First-principles data

According to rev-vdW-DF2, the band of the N-H stretch of weakly hydrogen-bonded NH bonded to three Ga (6 modes per cell) on NH2/H-terminated GaN(10-10) (one NH2 on each surface Ga, one H on each surface N) (simulation cell of 1.0 nm²) has an ω_harm (intensity-weighted mean) of 3219 cm^-1.

According to r2SCAN+rVV10, the band of the O-H stretch of OH bonded to two Al (the highest in wavenumber of 3 such; one mode per cell) on a-Al2O3 surface at a coverage of 7.2 OH/nm² (simulation cell of 1.1 nm²) (remark: such values missed their lab check in r2SCAN+rVV10; one small patch, and a learned potential made the glass) has a vibrational frequency in the harmonic approximation of 3866 cm^-1, an anharmonic vibrational frequency in the Morse approximation of 3680 cm^-1 and a harmonic band position after H → D exchange of 2816 cm^-1.

According to r2SCAN+rVV10, the band of the Si-O stretch of O bonded to two In and Si (one mode per cell) at the reacting site after the step O-H* + SiMe3(NMe2) → O-SiMe3* + HNMe2 on hydroxylated cubic bixbyite In2O3(111) at a bridging OH coverage of 3.4 per nm² (simulation cell of 1.8 nm²) (remark: such values missed their lab check in r2SCAN+rVV10; noisy force constants; the product may have lower forms) has a vibrational frequency in the harmonic approximation of 934 cm^-1 and a harmonic band position after H → D exchange of 920 cm^-1.

According to r2SCAN meta-GGA, a carbon–vacancy defect pair (CSi–VSi) in diamond cubic elemental silicon (space group Fd-3m) (charge -2, C1 but nearly Cs symmetry, local vibrational mode: the 2nd highest of 2) (remark: the ground state's spin is unsure) has a vibrational frequency in the harmonic approximation of 778 cm^-1, a harmonic wavenumber for a supercell of 64 lattice sites with single-k-point sampling of 746 cm^-1, a harmonic frequency with ¹³C substituted for ¹²C at the defect C atom of 754 cm^-1 and a harmonic frequency with one ²⁸Si atom 1.87 Å from the defect's C replaced by ³⁰Si of 775 cm^-1.

According to RPBE at r2SCAN's lattice, interstitial H next to interstitial H in HfSiO4 (space group I41/amd) (charge -2, C2 symmetry, local vibrational mode: the highest of 4, shared by the defect's H and H) has a vibrational frequency in the harmonic approximation of 2105 cm^-1.

According to DFT (PBEsol), the band of the skeletal bend at S bonded to C and three Co (mixed with the Co-S stretch of S bonded to C and three Co; skeletal bend at Co bonded to 9 Co and S; one mode per cell) at the reacting site after the step EtSH → SEt* + H* (EtSH dissociates at a bond to H) on pristine Co(0001) slab (simulation cell of 0.8 nm²) (remark: such values missed their lab check in r2SCAN+rVV10; the product may have lower forms) has a vibrational frequency in the harmonic approximation of 386 cm^-1.

According to ωB97X-D3(BJ), gaseous PCl3⁺ (doublet, cation of: phosphorus trichloride) has an ω_1 (harmonic, 6 modes in ascending order) of 198 cm^-1, an ω_2 (harmonic, 6 modes in ascending order) of 198 cm^-1, an ω_3 (harmonic, 6 modes in ascending order) of 275 cm^-1, an ω_4 (harmonic, 6 modes in ascending order) of 524 cm^-1, an ω_5 (harmonic, 6 modes in ascending order) of 681 cm^-1 and an ω_6 (harmonic, 6 modes in ascending order) of 681 cm^-1.

According to rev-vdW-DF2, the band of the C-H stretch of CH3 bonded to N (mixed with the antisymmetric C-H stretch of CH3 bonded to N; the 2nd highest in wavenumber of 3 such; 3 modes per cell) at the reacting site after the step N-H* + Hf(NMe2)4 → N-Hf(NMe2)3* + HNMe2 on β-Si3N4(0001) with NH2 and NH coverages of 6.0 and 6.0 nm⁻² (simulation cell of 1.5 nm²) (remark: such values missed their lab check in r2SCAN+rVV10; the product may have lower forms) has an ω_harm (intensity-weighted mean) of 2862 cm^-1.

At the PBEsol at r2SCAN's lattice level, a nitrogen–vacancy defect pair (NO–VGa) in monoclinic gallia (charge +4, at a 4-fold site of Ga and a 4-fold site of O, C1 but nearly Cs symmetry, local vibrational mode: the 3rd highest of 3, mostly of atoms other than the defect's N) (remark: its lab check passed, but had no case like this) shows a vibrational frequency in the harmonic approximation of 1066 cm^-1.

At the RPBE at r2SCAN's lattice level, a vacancy–hydrogen defect pair (V_Si–H_i) in alpha-quartz silicon dioxide (charge -3, C1 symmetry, local vibrational mode: the highest of 3, mainly a stretch of O-H) (remark: may depend on the cell's size and k-points; rough, as the stretch pulls hard on its neighbours) shows a vibrational frequency in the harmonic approximation of 2181 cm^-1.

According to r2SCAN+rVV10, the band of the bend of OH bonded to Si (the lower in wavenumber of 2 such; 11 modes per cell) on 4H-SiC(0001) passivated with one OH group per surface silicon (simulation cell of 1.0 nm²) (remark: an idealized termination) has an ω_harm (intensity-weighted mean) of 1000 cm^-1 and a harmonic band position after H → D exchange of 759 cm^-1.

According to HSE06 at r2SCAN's lattice, nitrogen at an interstitial site (N_i) in ordered Hf0.5Zr0.5O2 (space group Pc) (polar orthorhombic phase, Hf and Zr in alternate (001) planes, charge +1, C1 symmetry, local vibrational mode: the only one) (remark: its lab check passed, but had no case like this) has a vibrational frequency in the harmonic approximation of 1072 cm^-1.

According to HSE06 at r2SCAN's lattice, a silicon–vacancy defect pair (SiGa–VZn) in indium gallium zinc oxide (InGaZnO4) (space group P2/m) (Ga and Zn ordered in rows, charge -1, C1 symmetry, local vibrational mode: the highest of 4, mainly a stretch of O-Si) (remark: its lab check passed, but had no case like this) has a vibrational frequency in the harmonic approximation of 959 cm^-1.

At the ωB97X-D3(BJ) level, gaseous AsCl2⁺ (singlet, cation of: arsenic dichloride) shows an ω_1 (harmonic, 3 modes in ascending order) of 196 cm^-1, an ω_2 (harmonic, 3 modes in ascending order) of 510 cm^-1 and an ω_3 (harmonic, 3 modes in ascending order) of 520 cm^-1.

According to ωB97X-D3(BJ), gaseous InCl2⁺ (singlet, cation of: indium dichloride) has an ω_1 (harmonic, 4 modes in ascending order) of 96 cm^-1, an ω_2 (harmonic, 4 modes in ascending order) of 97 cm^-1, an ω_3 (harmonic, 4 modes in ascending order) of 402 cm^-1 and an ω_4 (harmonic, 4 modes in ascending order) of 519 cm^-1.

At the RPBE at r2SCAN's lattice level, a nitrogen interstitial (N_i) in wurtzite aluminium nitride (space group P63mc) (charge +1, Cs symmetry, local vibrational mode: the only one, mainly a stretch of N-N) shows a vibrational frequency in the harmonic approximation of 1464 cm^-1.

According to DFT (PBEsol), the band of the Mo-O stretch of O bonded to Mo (one mode per cell) at the reacting site after the step MoOCl4 → MoOCl3* + Cl* on pristine Al(111) slab (simulation cell of 1.1 nm²) (remark: such values missed their lab check in r2SCAN+rVV10; the product may have lower forms) has a vibrational frequency in the harmonic approximation of 965 cm^-1.

At the HSE06 hybrid DFT level, interstitial H in 2H-WSe2 (space group P63/mmc) (2H polytype, at the measured lattice, charge +1, D3h symmetry, local vibrational mode: the highest of 2, 2-fold degenerate) shows a vibrational frequency in the harmonic approximation of 1370 cm^-1.

According to ωB97X-D3(BJ), gaseous NiF3 (name: nickel trifluoride) has an ω_1 (harmonic, 6 modes in ascending order) of 77 cm^-1, an ω_2 (harmonic, 6 modes in ascending order) of 151 cm^-1, an ω_3 (harmonic, 6 modes in ascending order) of 175 cm^-1, an ω_4 (harmonic, 6 modes in ascending order) of 620 cm^-1, an ω_5 (harmonic, 6 modes in ascending order) of 654 cm^-1 and an ω_6 (harmonic, 6 modes in ascending order) of 735 cm^-1.

According to HSE06 hybrid DFT, a phosphorus–hydrogen defect pair (P_S–H_i) in molybdenite (molybdenum(IV) sulfide) (space group P63/mmc) (2H polytype, at the measured lattice, charge 0, C3v symmetry, local vibrational mode: the 2nd highest of 2, a bend or wag of H across its bond to P, 2-fold degenerate) has a vibrational frequency in the harmonic approximation of 620 cm^-1.

According to r2SCAN meta-GGA, a silicon–titanium defect pair (SiZr–TiZr) in m-zirconium oxide (charge 0, C1 symmetry, local vibrational mode: the 2nd highest of 3, mainly a stretch of O-Si) (remark: its lab check passed, but had no case like this; the structure may be metastable in r2SCAN) has a vibrational frequency in the harmonic approximation of 879 cm^-1, a wavenumber ν̃ in the harmonic approximation (Si-30 replacing Si-28 on the defect's Si site) of 874 cm^-1 and a harmonic LVM frequency with one ¹⁶O located 1.66 Å from the defect Si replaced by ¹⁸O of 861 cm^-1.

At the r2SCAN+rVV10 level, the band of the symmetric C-H stretch of CH3 bonded to three Ru (one mode per cell) at the reacting site before the step Me* + H* → CH4 (earlier: CH4 dissociates at a bond to H) on pristine Ru(0001) slab (simulation cell of 1.0 nm²) (remark: such values missed their lab check in r2SCAN+rVV10) shows a vibrational frequency in the harmonic approximation of 2739 cm^-1, an anharmonic vibrational frequency in the Morse approximation of 2589 cm^-1 and a harmonic band position after H → D exchange of 1973 cm^-1.

At the r2SCAN+rVV10 level, the band of the Ge-H stretch of GeH bonded to Ge and two Si (one mode per cell) at the reacting site after the step Si-H* + Hf(NMe2)4 → Si-Hf(NMe2)3* + HNMe2 on Si0.5Ge0.5(100)-(2×1), with one H on each dimer atom (1.2 nm² cell) (remark: one random arrangement of the alloy; the product may have lower forms) shows a vibrational frequency in the harmonic approximation of 2050 cm^-1, an anharmonic vibrational frequency in the Morse approximation of 1971 cm^-1 and a harmonic band position after H → D exchange of 1459 cm^-1.

At the HSE06 at r2SCAN's lattice level, a carbon–scandium defect pair (CO–ScHf) in polar orthorhombic hafnium dioxide (space group Pca21) (charge -1, at a 3-fold site of O, C1 symmetry, local vibrational mode: the only one) (remark: its lab check passed, but had no case like this; the structure may be metastable in r2SCAN; may lie within the host's longitudinal optical band) shows a vibrational frequency in the harmonic approximation of 852 cm^-1.

According to ωB97X-D3(BJ), gaseous Co(OH) (name: hydroxocobalt) has an ω_1 (harmonic, 3 modes in ascending order) of 647 cm^-1, an ω_2 (harmonic, 3 modes in ascending order) of 700 cm^-1 and an ω_3 (harmonic, 3 modes in ascending order) of 3866 cm^-1.

At the ωB97X-D3(BJ) level, gaseous PO2Cl⁺ (doublet, cation of: chlorodioxophosphorus) shows an ω_1 (harmonic, 6 modes in ascending order) of 212 cm^-1, an ω_2 (harmonic, 6 modes in ascending order) of 315 cm^-1, an ω_3 (harmonic, 6 modes in ascending order) of 346 cm^-1, an ω_4 (harmonic, 6 modes in ascending order) of 650 cm^-1, an ω_5 (harmonic, 6 modes in ascending order) of 956 cm^-1 and an ω_6 (harmonic, 6 modes in ascending order) of 1421 cm^-1.

At the rev-vdW-DF2 level, the band of the Si-H stretch of SiH2 bonded to C and Ge (2 modes per cell) at the reacting site after the step SiH3CH3(g) → SiH2CH3* + H* (at two bonded surface atoms (bare Ge and bare Ge)) on otherwise hydrogen-terminated Ge(110) surface (simulation cell of 1.4 nm²) (remark: the product may have lower forms) shows an ω_harm (intensity-weighted mean) of 2122 cm^-1.